## amorphous SrTiO3, reaction Ti-O + H2 → Ti-H + H-O of one molecule with one Ti-O bond, at one 1.99 Å bond picked as typical, with the attacked Ti bonded to 5 O, and the leaving O to 2 Ti and 2 Sr at angles of 86°, 97° and 101° to the bond
transition-state theory on r2SCAN+rVV10 results
remark: not checked against measurements; a learned potential made the glass; other bonds change too; the search is unsure in glasses with a metal; reducing the cations instead may be far more favourable; rough, as the saddle's unstable mode wasn't resolved; no tunnelling or back reaction
log10 per-bond rate (s⁻¹, equilibrated with 1 bar of gas, 400 °C): -7.5
log10 per-bond rate (s⁻¹, equilibrated with 1 bar of gas, 900 °C): -1.6